Simulation summary

| formula | space group | case | theory | remark | result |
|---|---|---|---|---|---|
| Cd3Mn2Te5 | R-3m | +1.5% uniaxial deformation along [11-20] | PBEsol | not the ground state | density of electronic states g(E) within roughly 0.2 eV on either side of the Fermi level 0.409 states/eV per atom; spin polarisation near the Fermi level 11.08 %; maximum local spin moment 4.092 μB; E(ε) − E(0) 1.114 meV per atom; uniaxial stress (tension positive) 0.956 GPa |
| TiWSi4 | Amm2 | -3.6% uniaxial deformation along [001] | r2SCAN | - | density of electronic states g(E) within roughly 0.2 eV on either side of the Fermi level 0.441 states/eV per atom; E(ε) − E(0) 12.16 meV per atom; uniaxial stress (tension positive) -8.573 GPa |
| ZrWGe | P3m1 | - | PBE | - | density of electronic states g(E) within roughly 0.2 eV on either side of the Fermi level 0.536 states/eV per atom; average v_F 3.590 10⁵ m/s; shear modulus (VRH average) 34.36 GPa; Young's modulus E in the Hill approximation 95.40 GPa; second-order elastic constant C11 184.3 GPa; second-order elastic constant C12 99.73 GPa |
| TiVSi4 | F222 | (100)-plane biaxial strain: +1% | r2SCAN | - | density of electronic states g(E) within roughly 0.2 eV on either side of the Fermi level 0.329 states/eV per atom; E(ε) − E(0) 3.332 meV per atom; average in-plane normal stress (+ tensile, − compressive) 3.965 GPa |
| AuCuSn2 | Pnnm | +2% uniaxial deformation along [001] | LDA | - | density of electronic states g(E) within roughly 0.2 eV on either side of the Fermi level 0.308 states/eV per atom; E(ε) − E(0) 1.693 meV per atom; uniaxial stress (tension positive) 1.651 GPa |
| Ag3Zn3CdSn | Pmm2 | (100)-plane biaxial strain: +1.6% | PBE | doubtful: the k-mesh, or the interpolation on it, may be too coarse | density of electronic states g(E) within roughly 0.2 eV on either side of the Fermi level 0.299 states/eV per atom |
| MoRuN2 | P63/mmc | - | r2SCAN | - | density of electronic states g(E) within roughly 0.2 eV on either side of the Fermi level 0.775 states/eV per atom |
| PbSnPF | Amm2 | under 1 GPa pressure | r2SCAN | - | density of electronic states g(E) within roughly 0.2 eV on either side of the Fermi level 0.199 states/eV per atom; average v_F 5.572 10⁵ m/s |